Computed values

According to ωB97M-V/SMD//B3LYP-D4, the third transition state in the aqueous cleavage of the Hf-O bond of Hf(OH)3-OY(OH)2(H2O) (a cluster model of doped or mixed HfO2) by H3PO4 (3 further explicit waters, etchant at 1 mol/L, a path on which the metal first binds the new group; at this point: Hf-O breaks) has a Hf–O(leaving group) Wiberg bond index of 0.14, a charge of the central Hf in Knizia's intrinsic atomic orbital scheme of 1.72 e and an IAO charge on the leaving O of -0.68 e.

According to ωB97M-V/SMD//B3LYP-D4, the third transition state in the aqueous cleavage of the Hf-O bond of Hf(OH)3-OZr(OH)3 (a cluster model of doped or mixed HfO2) by HF with H3O⁺ (3 further explicit waters, etchant at 1 mol/L, its parts already together, a path on which the metal first binds the new group; at this point: Hf-O breaks) has a Hf–O(leaving group) Wiberg bond index of 0.12.